{"formula": "3C-silicon carbide", "case": "B at the C position, lowest-energy structure taken separately for each charge", "xc": "HSE06", "remark": "not checked against measurements", "lowest eigenvalue of the elastic dipole tensor in charge state 0 (positive for lattice expansion) [eV]": 1.8, "second-largest principal component of the elastic dipole tensor for charge state 0 (positive if the defect expands the lattice) [eV]": 9.6, "highest principal component of the elastic dipole tensor, P_max (charge state 0, positive for expansion of the host) [eV]": 9.6}
{"formula": "β-silicon nitride", "case": "P at the Si position adjacent to a N-site vacancy, lowest-energy structure taken separately for each charge", "xc": "r2SCAN", "remark": "not checked against measurements", "algebraically smallest eigenvalue of P_ij, the elastic dipole tensor, in the +2 charge state with E_F at the valence-band edge (positive if the crystal expands) [eV]": -12.6, "middle principal elastic dipole moment at charge +2, Fermi level at VBM (sign convention: positive expands the crystal) [eV]": -4.8, "P_max(q = +2, E_F = E_VBM), largest eigenvalue of the elastic dipole tensor (positive = expansion) [eV]": 8.5}